Computed values

| Crystal | Symmetry | Functional | Result |
|---|---|---|---|
| dipotassium magnesium dicarbonate (K<sub>2</sub>Mg(CO<sub>3</sub>)<sub>2</sub>) | No. 166 | Boltzmann equation in r2SCAN | mean lattice thermal conductivity in r2SCAN at 300 K 2.41 W/(m K); ratio of the best direction's lattice thermal conductivity to the worst's at 300 K by the Boltzmann equation in r2SCAN 1.99; lattice thermal conductivity in its worst direction at 300 K by the Boltzmann equation in r2SCAN 1.45 W/(m K); mean width of the phonons, as a share of their frequency, at 300 K by the Boltzmann equation in r2SCAN 3.9 % |
| monoclinic scandium oxide fluoride | - | r2SCAN | lattice thermal conductivity in its best direction at 300 K by the Boltzmann equation in r2SCAN 9.39 W/(m K); free path beyond which half of the heat is carried at 300 K by the Boltzmann equation in r2SCAN 10.3 nm; mean lattice thermal conductivity with one isotope of each element at 300 K by the Boltzmann equation in r2SCAN 8.01 W/(m K) |